* non-crystalline SiO2 carrying 4.1 OH per nm² of surface, N atom (in C4H12N2Sn; bonded to 2 C and Sn) of the adsorbed product of the step O-H* + O-Sn(NMe2)3* → (O)2Sn(NMe2)2* + HNMe2 (earlier: Sn(NMe2)4 binds at O-H and loses NMe2 as HNMe2), surface coverage 0.69 nm⁻²: r²SCAN+rVV10 (remark: one small patch, and a learned potential made the glass; the surface is metastable, as it has a lower form; the product may have lower forms) bond length N-C 1.46 Å, bond length N-Sn 2.02 Å, height above the adsorbate-free surface's top heavy atom 2.3 Å
* OH-terminated m-HfO2(-111) (terminal OH: 2.3 nm⁻², bridging OH: 2.3 nm⁻²), N atom (in C6H18N3Zr; bonded to 2 C and Zr, and to Hf of the surface; one of 2 alike) of the adsorbed product of the step O-H* + Zr(NMe2)4 → O-Zr(NMe2)3* + HNMe2, surface coverage 0.76 nm⁻²: r²SCAN+rVV10 (remark: the product may have lower forms) bond length N-C 1.47 Å, bond length N-Zr 2.20 Å, bond length N-Hf (to the surface) 2.35 Å, height above the adsorbate-free surface's top heavy atom 0.6 Å